Q: What does GLLB-SC give for K₂PdC₂ (space group P3̄m1) (under uniaxial strain of +0.5% in the [0001] direction)?
A: The mean electron effective mass is 0.48 m_e.